Calculated properties

Compound, Space group, Theory, ρ_calc [g/cm^3], E_compound − E_competing phases [meV per atom], Energy of cohesion [eV atom⁻¹], Electronic density of states at the Fermi level N(EF) [per eV per atom]
Mn1 Pt1 Sb6, "C2/m, #12", r²SCAN, 7.64, 47, 3.23, 0.40